Ta₃NbSb₄O₄ (space group P1, no. 1) by MACE-MPA-0 (machine-learned potential) → formation energy -1.1 eV/atom
LaCuAl (space group Imm2, no. 44) by DFT-PBEsol → formation energy -0.3 eV/atom
Sr₂ZrSnO₆ (space group Pm, no. 6) by DFT-HSE06 → formation energy -2.7 eV/atom
LuAgSn (space group P6₃mc, no. 186) by DFT-HSE06 (remark: doubtful: it includes the strain energy of another functional's geometry) → formation energy -0.6 eV/atom
HfGaAs (space group P4/nmm, no. 129) by DFT-r2SCAN → formation energy -0.7 eV/atom
NbZn₂ (space group P6/mmm, no. 191) by r2SCAN+rVV10 → formation energy -0.1 eV/atom
Al8As3N5 (space group I-4m2) by r2SCAN+rVV10 (remark: doubtful: it includes the strain energy of another functional's geometry) → formation energy -0.9 eV/atom
NaIH₆ (space group R3̄m, no. 166) by DFT-HSE06 → formation energy 0.8 eV/atom
Ca₄SeS₂Te (space group Pmmm, no. 47) by PET-MAD-S 1.6 (machine-learned potential) → formation energy -2.2 eV/atom
VTi2SiC4 (space group P3m1) by WC → formation energy -0.1 eV/atom
LaNi₄Si (space group Cmmm, no. 65) by DFT-PBEsol → formation energy -0.6 eV/atom
Sn₂TiS₆ (space group C2/m, no. 12) by DFT (LDA) (remark: doubtful: it includes the strain energy of another functional's geometry) → formation energy -0.7 eV/atom
Mg4Al (space group Immm) by DFT (LDA) → formation energy 0.0 eV/atom
Zr₂AlB₆ (space group R3̄m, no. 166) by PET-OMAD-S (machine-learned potential) → formation energy -0.7 eV/atom
SrAl₂Sb₂ (space group R3̄m, no. 166) by DFT-PBEsol → formation energy -0.4 eV/atom
ZrZnAl₂ (space group P4/mmm, no. 123) by SCAN+rVV10 → formation energy -0.5 eV/atom
TaMnIrAl (space group F4̄3m, no. 216) by optPBE-vdW → formation energy -0.6 eV/atom
NaFeO₃ (space group R3̄c, no. 167) by DFT-PBEsol (remark: not the ground state) → formation energy -1.2 eV/atom
In2AlSb3 (space group Cm) by SOGGA → formation energy 0.0 eV/atom
SnPbAuI7 (space group P1) by rev-vdW-DF2 → formation energy -0.7 eV/atom
AsP₃O₄F₄ (space group P1, no. 1) by DFT (LDA) (remark: doubtful: it includes the strain energy of another functional's geometry) → formation energy -1.9 eV/atom
LaNiZnGe₂ (space group I4̄m2, no. 119) by AM05 → formation energy -0.6 eV/atom
RhPdZnGe (space group P4mm) by PET-OMat-S (machine-learned potential) → formation energy -0.4 eV/atom
Mg₂CdHgZnS₅ (space group Cm, no. 8) by PET-OMat-S (machine-learned potential) → formation energy -0.9 eV/atom
Nb₃VP₄ (space group P3m1, no. 156) by DFT-HSE06 → formation energy -0.9 eV/atom
CaZn3S2Se2 (space group Amm2) by PET-OMat-S (machine-learned potential) → formation energy -1.0 eV/atom
L21 Ni₂CuSb by DFT-PBEsol → formation energy -0.1 eV/atom
lithium metagermanate (space group P2₁2₁2₁, no. 19) by PBEsol+D3(BJ) (remark: doubtful: it includes the strain energy of another functional's geometry) → formation energy -2.0 eV/atom
NaCaP (space group P6̄2m, no. 189) by DFT-HSE06 (remark: doubtful: it includes the strain energy of another functional's geometry) → formation energy -0.9 eV/atom
Mg₂Zn₃CdSe₄Te₂ (space group P1, no. 1) by DFT-PBEsol → formation energy -0.7 eV/atom
CaAg3Ga2 (space group Cmmm) by optB88-vdW → formation energy -0.3 eV/atom
FrRuCl₂F₄ (space group P1̄, no. 2) by DFT-PBEsol (remark: not the ground state) → formation energy -1.7 eV/atom